{"compound": "amorphous InGaZnO4 surface with 6.9 OH groups per nm²", "system": "band of the skeletal bend at N bonded to two C and Si (the highest in wavenumber of 3 such; one mode per cell) at the reacting site before the step O-SiH2(NEt2)* + H2O → O-SiH2(OH)* + HNEt2 (earlier: SiH2(NEt2)2 binds at O-H and loses NEt2 as HNEt2), 1.2 nm² surface cell", "method": "PBEsol", "remark": "not checked against measurements; one small patch, and a learned potential made the glass; rough, from few k-points", "absolute IR intensity A per cell (E ∥ surface, both directions summed) [km/mol]": 93}
{"compound": "gaseous HfCl2(OH)2", "system": "name: dichlorodihydroxohafnium", "method": "G0W0@ωB97X-D3(BJ)//ωB97X-D3(BJ)", "remark": "not checked against measurements", "E_B of occupied level 1 (numbered from the HOMO, degenerate levels grouped) [eV]": 11.5, "E_B of occupied level 2 (numbered from the HOMO, degenerate levels grouped) [eV]": 11.7, "E_B of occupied level 3 (numbered from the HOMO, degenerate levels grouped) [eV]": 12.2, "E_B of occupied level 4 (numbered from the HOMO, degenerate levels grouped) [eV]": 12.5, "E_B of occupied level 5 (numbered from the HOMO, degenerate levels grouped) [eV]": 12.7, "E_B of occupied level 6 (numbered from the HOMO, degenerate levels grouped) [eV]": 13.0}
{"compound": "OZn", "system": "Os-on-Zn substitution (Os_Zn), charge +1, spin 3/2, about Cs symmetry, nucleus: O with 4 Zn at 1.97 to 1.98 Å, 3.44 Å from the atom with the most spin", "method": "r2SCAN on HSE06 geometries", "remark": "the ground state is unsure; in a test radical the isotropic part was over 25% off the all-electron value", "isotropic part of the ¹⁷O hyperfine tensor [MHz]": -11.5, "anisotropic ¹⁷O hyperfine coupling constant b (A∥ = a + 2b) [MHz]": -1.55}
{"compound": "a shorted capacitor of wurtzite AlN (0001) between MoSi2(110) electrodes", "system": "8 cation planes thick, tetragonal MoSi2 strained to fit the film, abrupt single-domain model, polarized from bottom to top, with one N vacancy in the outermost layer at the top interface, one per 75 Å², neutral cell", "method": "PBEsol on r2SCAN+rVV10 geometries", "remark": "not checked against measurements; an electrode reconstructed", "uncorrected energy cost of creating a vacancy, taking N2 at 0 K as the reference state [eV]": 3.20}
{"compound": "Cl/Si(111) (1 ML, one Cl on each top Si)", "system": "Si atom (in SiH3; bonded to 3 H, and to Cl of the surface) of reacted Si2H6 (split into SiH3 (on Si) and ClH3Si (with Cl from the slab, with no bond to the surface)), θ = 0.87 nm⁻²", "method": "HSE06 ΔSCF on r2SCAN+rVV10 geometries", "remark": "its lab check passed, but had no case like this; other products may be lower", "E_B(Si 2p3/2) (adsorbate-free surface E_vac = 0, calibrated to one experimental line) [eV]": 107.05, "Si 2p3/2 chemical shift referenced to the substrate's own Si 2p3/2 line [eV]": 1.83}
{"compound": "elementary step SiCl3N(C(CH3)(NCH3))(CH3)* → Cl* + SiCl2N(C(CH3)(NCH3))(CH3)* on Ni/Si-terminated NiSi(010), axis setting b < a < c", "method": "harmonic transition-state theory on rev-vdW-DF2", "remark": "this method missed its lab check on barriers; a lower, chelated state may have been missed; the saddle is mainly another motion than the bond's breaking", "decadic logarithm of the forward rate coefficient in s⁻¹ at 200 °C": 6.3, "decadic logarithm of the forward rate coefficient in s⁻¹ at 300 °C": 7.4, "decadic logarithm of the forward rate coefficient in s⁻¹ at 400 °C": 8.2}
{"compound": "cubic CHf", "space_group": "No. 225", "system": "dissolved Ag, Δμ_i ≤ 0 and vacancy E_f ≥ 0 as the only bounds on the rich limits, no limits from other compounds", "method": "RPBE on r2SCAN geometries", "remark": "the same calculation in r2SCAN missed its lab check; this route is in doubt", "equilibrium activation energy for diffusion by the Hf vacancy mechanism, relative to its most stable site (Hf-rich limit) [eV]": 13.11, "activation energy for Hf-vacancy-mediated diffusion at equilibrium under C-rich conditions, referenced to the most stable site [eV]": 9.75}
{"compound": "Ru", "space_group": "P63/mmc", "system": "cleavage through a sheet of Cd on Ru sites in the (0001) plane, 3.95 Cd per nm² or 1 per 4 primitive cells of the plane, neutral cell, cut between atomic planes 2.13 Å apart", "method": "r²SCAN", "remark": "this method missed its lab check; r2SCAN probably overstates the clean faces' magnetism", "change in relaxed cleavage energy per cadmium atom (energy of segregation from the crystal to the cleaved surface, negative means embrittlement) [eV]": -2.34, "relative shift of the relaxed separation work from the pure-crystal value [%]": -25.8}
{"compound": "GaSb", "system": "Ga vacancy defect (Vac_Ga), total magnetic moment 2 μB for q = -1 and 1 μB for q = -2", "method": "HSE06", "remark": "the spin is unsure; such energies were too low in their lab check", "E_em for electron capture at q = -1 (vertical, if radiative) [eV]": 0.39, "vertical defect-to-conduction-band transition energy, initial charge -2 [eV]": 0.52, "E_em for hole capture at q = -2 (vertical, if radiative) [eV]": 0.24, "vertical photoionisation energy for hole release from charge state -1 [eV]": 0.38}
{"compound": "gaseous AlCl(NEt2)", "system": "name: chloro(diethylamido)aluminium", "method": "binary-encounter-Bethe (BEB) theory on G0W0 levels//ωB97X-D3(BJ)", "remark": "this method missed its lab check", "total electron ionization (EI) cross-section maximum [Å²]": 20.9}
{"compound": "the reaction C6H6* → cyclo[CCHCHCHCHCH]* + H* on Ru/Si-terminated CsCl-type RuSi(110) precovered with 14.4 Si per nm²", "system": "0.97 nm² cell", "method": "RPBE//rev-vdW-DF2", "remark": "it binds differently on the clean surface", "change in transition-state energy from the clean surface, with both energies relative to the gas [eV]": 0.01}
{"compound": "one Ta atom on free-standing monolayer 1H-MoSe2 with two neighbouring empty Se columns", "method": "RPBE on r2SCAN+rVV10 geometries", "remark": "the same calculation in r2SCAN+rVV10 missed its lab check; at its deepest site the atom has taken the place of one Mo, which it pushed off", "adsorption energy at the most stable site, relative to the isolated atom (positive = bound) [eV]": 6.64, "most favorable site energy, adatom on the perfect sheet as reference [eV]": -4.93}
{"compound": "V_O with 2 La on 2 neighbouring Hf sites near the m-HfO2(001)/a-SiO2 interface", "system": "d = 0.2 Å from interface 1 into m-HfO2", "method": "r²SCAN", "remark": "one site in one model; the defect moves or rebonds away from this site; not checked against measurements", "passivation reaction energy (negative if exothermic) exchanging atoms with double hcp La and hcp Hf (Fermi level at mid-gap of monoclinic HfO2) [eV]": 2.51}
{"compound": "reaction ZrCl* + H* → Zr* + HCl* on Al-terminated D023-ZrAl3(110)", "method": "harmonic transition-state theory on rev-vdW-DF2", "remark": "this method missed its lab check on barriers; a lower minimum lies just before the saddle; no saddle was found on the path", "lg(k_f/s⁻¹) at 200 °C, site-normalised, unit coverages": -13.9, "lg(k_f/s⁻¹) at 300 °C, site-normalised, unit coverages": -8.9, "lg(k_f/s⁻¹) at 400 °C, site-normalised, unit coverages": -5.4}
{"compound": "a-InGaZnO (In:Ga:Zn = 4:1:1)", "system": "O atom (bonded to 2 In and 1 Ga; 3.11 Å from the defect) (the lower in coupling of 2 such) at an O vacancy (charge +2; the missing O was bonded to 3 In; nearest metals In at 2.3 Å, In at 2.5 Å, In at 2.8 Å, In at 3.0 Å and In at 3.1 Å)", "method": "LAK on r2SCAN geometries", "remark": "such values missed their lab check; a learned potential made the glass", "oxygen-17 quadrupolar coupling C_Q [MHz]": 4.53}
{"compound": "monoclinic Ga2O3", "system": "Hf-Ca pair (Hf_Ga–Ca_Ga), energetically preferred configuration in each charge state", "method": "HSE06", "remark": "not checked against measurements", "relaxation volume of the defect with charge 0 [Å^3]": 20.6, "biaxial strain coefficient of the formation energy, (001) plane, tensile strain positive, charge state q = 0 [meV/%]": -344, "formation energy change per unit tensile strain under [100] uniaxial stress, defect charge 0 [meV/%]": -74}
{"compound": "α-Al2O3(0001) bearing 15.3 bridging OH per nm² (hydroxylated)", "system": "reaction O-GaEt2* + H2O → O-GaEt(OH)* + C2H6 (co-reactant's ligand exchange; following O-H* + GaEt3 → O-GaEt2* + C2H6; the grafted Ga is bonded to one O and one OH of the surface), cell area 1.37 nm²", "method": "HSE06-D3(BJ)//r2SCAN+rVV10", "theoretical energy gap of the unreacted thin slab including surface states [eV]": 4.78, "vacuum-referenced highest occupied level of the unreacted slab [eV]": -5.70, "E_LUMO of the slab vs. vacuum (before the step) [eV]": -0.92, "theoretical thin-slab E_g at the TS including surface states [eV]": 5.03, "theoretical thin-slab band gap including surface states after the reaction and removal of any gaseous product [eV]": 5.60, "ε_HOMO of the product slab relative to the vacuum level after removal of any volatile product [eV]": -6.48}
{"compound": "CH3CH2I* → CH3CHI* + H* step on an Ir(111) slab with 2.5 Me-amd per nm² already adsorbed", "system": "1.61 nm² cell, Me-amd: N,N'-dimethylacetamidinate", "method": "RPBE//rev-vdW-DF2", "remark": "the clean surface's cell may differ in width", "change in transition-state energy from the clean surface, with both energies relative to the gas [eV]": 1.38}
{"compound": "unsaturated bond on a Ga atom bonded to three N atoms, close to the interface of Al2O3 on Al0.25Ga0.75N(0001)", "system": "0.9 Å into the Al0.25Ga0.75N from interface 1, the Ga face, (0001), of Al0.25Ga0.75N against Al2O3, total charge 0, reaction: among the atoms of Ga-F + H2O, a step that breaks Ga-F, O-Al, Al-F and O-H and forms O-H, Al-O and Al-F", "method": "HISS", "remark": "one path at one site in one model; a more direct path may be much lower; the reactants have a lower arrangement; not checked against measurements", "forward barrier height [eV]": 0.80}
{"compound": "zinc-blende GaP", "space_group": "F-43m", "system": "O on P's site next to Te on P's site, charge +1, spin 1/2, about C1 symmetry, nucleus: Te with 4 Ga at 2.63 to 2.67 Å, part of the defect, 4.43 Å from the atom with the most spin", "method": "r2SCAN on HSE06 geometries", "remark": "this charge is never the stable one; the isotropic part lacks core polarization; in a test radical the isotropic part was over 25% off the all-electron value", "¹²⁵Te isotropic hyperfine parameter a [MHz]": 0.30, "anisotropic ¹²⁵Te hyperfine constant b (A∥ = a + 2b) [MHz]": -8.42}
{"compound": "bcc Mo(110) / ThSi2-type LaSi2(100) junction", "system": "listed bottom to top, common cell with 26:3 surface unit cells, peak strain 1.4%, successive crystals' close-packed directions rotated 7°", "method": "LAK + Landauer transport", "remark": "the same calculation in r2SCAN missed its lab check on sharp joins of pure metals; an idealized interface; a layer is distorted or partly rebuilt; a lower structure may exist", "ASR (area-specific resistance) [fΩ m²]": 2.83, "average probability that an electron coming from the lower Mo is reflected [%]": 78.8, "average electron reflection probability on incidence from the upper LaSi2 [%]": 56.6, "Landauer conductance per unit area [×10¹⁵ S/m²]": 0.2392}
{"compound": "tetragonal Al3Ru2", "space_group": "No. 139", "system": "vacancy-assisted Ag migration, Ru-site substitutional–vacancy pair, vacancy also on the Ru site", "method": "r²SCAN", "QTAIM charge of Ag in the ground-state configuration [e]": -1.51, "magnetic moment of the silver atom in the minimum-energy configuration [μ_B]": 0, "relaxation volume Ω_rel of the lowest-energy state [Å^3]": 3.2, "closest Ag-Al contact in the lowest-energy structure [Å]": 2.62, "closest Ag-Ru contact in the lowest-energy structure [Å]": 2.90}
{"compound": "amorphous In-Ga-O with In:Ga = 2:1", "system": "Ga atom (bonded to 5 O; 3.45 Å from the defect) at an O vacancy (charge +2; the missing O was bonded to 2 In and 1 Ga; nearest metals In at 2.0 Å, In at 2.1 Å, Ga at 2.4 Å, In at 2.9 Å and Ga at 3.4 Å)", "method": "HSE06 on r2SCAN geometries", "remark": "such values missed their lab check; a learned potential made the glass; includes a lasting rearrangement of the glass", "gallium-71 quadrupolar coupling C_Q [MHz]": -10.0}
{"compound": "diamond(111), with one H on each top C atom, after adsorbing 2.3 O per nm²", "system": "0.88 nm² supercell", "method": "r2SCAN+rVV10", "remark": "from a provisional projection", "mean ICOHP of the intact C–C back bonds before modification, for surface C bonded to 1 O of the added atoms [eV]": -10.78, "mean ICOHP of the intact C–C back bonds after modification, for surface C bonded to 1 added O [eV]": -10.71}